Calculated properties

Task: estimate the DFT-PBEsol result for CdZn5S4Se2 (space group P3m1).
Answer: elastic constant C13 43.25 GPa, elastic constant C33 133.6 GPa, elastic constant C44 23.30 GPa, Poisson's ratio (Hill average) 0.321, longitudinal speed of sound in a polycrystal 4.740 km/s and transverse speed of sound in a polycrystal 2.435 km/s

Q: What does DFT-PBEsol give for MgHg2Zn2S5 (space group R3m)?
A: The elastic constant C13 is 47.54 GPa, the elastic constant C33 is 113.9 GPa, the elastic constant C44 is 17.65 GPa, the Poisson's ratio (Hill average) is 0.357, the longitudinal speed of sound in a polycrystal is 4.144 km/s and the transverse speed of sound in a polycrystal is 1.953 km/s.

Task: estimate the vdW-DF-C09 result for MgTl2SiS4 (space group I-42m).
Answer: elastic constant C13 20.20 GPa, elastic constant C33 104.7 GPa, elastic constant C44 11.54 GPa and Poisson's ratio (Hill average) 0.320

Q: What does DFT-HSE06 give for AgBa2As (space group R-3m)?
A: The elastic constant C13 is 12.49 GPa, the elastic constant C33 is 23.98 GPa, the elastic constant C44 is 12.45 GPa, the Poisson's ratio (Hill average) is 0.254, the longitudinal speed of sound in a polycrystal is 2.735 km/s and the transverse speed of sound in a polycrystal is 1.571 km/s.